low-density non-crystalline InGaZnO<sub>4</sub> (mass density 5.24 g/cm³), O atom (bonded to 2 In and 2 Zn; 2.87 Å from the defect) at an O vacancy holding one H (charge +1; as H on metal; the missing O was bonded to 2 In and 1 Zn; nearest metals In at 2.0 Å, In at 2.1 Å, Zn at 2.2 Å, Zn at 3.1 Å and Ga at 3.2 Å) by HSE06 on r2SCAN geometries (remark: such values missed their lab check; a learned potential made the glass) -> ¹⁷O quadrupole coupling C_Q (eQV_zz/h) -1.76 MHz